{"formula": "Li8TaO6", "sg": "P-1", "xc": "r2SCAN meta-GGA", "largest atomic moment [μB]": 0.37, "magnetisation [T]": 0.00, "lead of parallel spins over the best other order [meV per magnetic atom]": -8}
{"formula": "TaReO6", "sg": "P21", "xc": "HSE06 hybrid DFT", "calculated band gap [eV]": 2.49}